DFT results

r²SCAN+rVV10 predicts that the (010) surface of In3AsS3 (space group Cm) (4.0 Å film) has a calculated band gap of 1.84 eV.
r2SCAN gives a neutral vacant Pd site (next to 12 Pd) in Pd7 Te1 (space group Fm-3m, No. 225) (32 atoms per supercell) a mean outward shift of the defect site's first shell of neighbours of -0.029 Å and a largest shift of a host atom of 0.029 Å.
r2SCAN predicts that a neutral In-on-Sc antisite defect (next to 2 In and 10 Sc) in In1 Sc7 (space group Fm-3m, No. 225) (Sc-rich limit, 32-atom supercell) has a formation energy of 0.26 eV.
LDA predicts that a K-for-Bi substitution (site 2 of 2) in rhombohedral barium bismuth oxide (1 out of 8) (remark: doubtful: it includes the strain energy of another functional's geometry) has a substitution energy of 1.02 eV.
r2SCAN predicts that an Au-for-Ni substitution in B2 NiMn (space group Pm-3m, No. 221) (1 out of 16) has a substitution energy of 0.71 eV.
HSE06 gives Mn2 Nb1 V1 (space group P4/mmm, No. 123) (remark: doubtful) a mean Fermi velocity of 6.250 10⁵ m/s.
PBEsol gives a (11-20)-oriented C2 Mg1 S1 Sc4 surface (space group P-6m2, No. 187) (8.4 Å thick layer) a density of states within about 0.2 eV of the Fermi level of 0.532 states/eV per atom.
r2SCAN predicts that Cs1 Li2 Sb1 (space group Pmmn, No. 59) has a calculated smallest direct gap of 1.226 eV.